Calculated properties

1. β-tin in I4_1/amd, +1% uniaxial strain along [001]: PBEsol D(E) averaged from about 0.2 eV below to about 0.2 eV above E_F 0.469 states/eV per atom, mean carrier speed at the Fermi energy 12.66 10⁵ m/s, ΔE vs. the undeformed cell 0.535 meV per atom, σ (uniaxial, tension positive) 0.725 GPa
2. delafossite PdCoO2 in R-3m, +1.6% biaxial strain in the (10-10) plane: PBEsol frequency of the lowest Γ-point optical mode (negative values denote imaginary frequencies) 157.0 cm^-1
3. MoRu3 in I4/mmm: r2SCAN+SOC theoretical E_gap 0.00 eV
4. SrLaFe2O6 in Fm-3m: HSE06 net spin moment 0.90 μ_B/atom
5. Zr5Mo in C2/m, +1.2% biaxial strain in the (001) plane: HSE06 mean atomic volume 22.2 Å³/atom
6. CoNi2Al in R-3m: PET-OMat-S (machine-learned potential) single-crystal elastic constant C44 71.69 GPa, Voigt-Reuss-Hill Poisson ratio ν_VRH 0.308, isotropic aggregate V_P 6.052 km/s, aggregate shear-wave velocity V_S 3.185 km/s, Debye temperature from elastic constants 468.6 K
7. MoWF10 in P-1: r2SCAN+rVV10 net spin moment 0.17 μ_B/atom
8. TaRuIrAl in Pmmm: r²SCAN mean atomic volume 14.8 Å³/atom
9. Cu4Zn2Si2Se5S3 in P1, +4.5% shear strain between [001] and [100]: r²SCAN theoretical E_g^dir 1.253 eV
10. lonsdaleite silicon, +0.75% biaxial strain in the (0001) plane: r²SCAN frequency of the lowest Γ-point optical mode (negative values denote imaginary frequencies) 110.3 cm^-1, mean κ_lat (T = 300 K) 124.0 W/(m K), phonon thermal conductivity κ_ph in the plane normal to c at 300 K 129.2 W/(m K), c-axis lattice thermal conductivity at 300 K 113.8 W/(m K), directionally averaged lattice thermal conductivity at 300 K without isotope scattering 132.1 W/(m K); vs experimental value: unstrained Si (Fd-3m): thermal conductivity 150 W/(m K) (bulk); unstrained Si (diamond cubic, Fd-3m): thermal conductivity 150 W/(m K) (300 K)
11. NbVAg8 in Cmmm: PBEsol bulk elastic modulus 137 GPa
12. Y3Ru2Au in P4/mmm, +1.5% uniaxial strain along [100]: r²SCAN unit-cell parameter c 10.37 angstrom, crystal density 8.865 g/cm³, mean nearest-neighbour (NN) spacing 2.960 angstrom, smallest first-neighbour distance of yttrium 2.918 angstrom, longest Y–neighbour distance in the first coordination sphere 3.490 angstrom, strain averaged over the two transverse directions -0.497 %
13. Ga3NAs2 in I-4m2, +1.5% biaxial strain in the (001) plane: r2SCAN0 theoretical E_gap 1.19 eV
14. CaPdSi in P4/nmm: SCAN enthalpy of formation -0.75 eV atom⁻¹
15. In5GaAs3PSb2 in P1, +1.2% biaxial strain in the (010) plane: PET-MAD-S 1.6 (machine-learned potential) mean atomic volume 29.3 Å³/atom
16. K2OsO2Br4 in I4/mmm: MS0 mean atomic volume 27.9 Å³/atom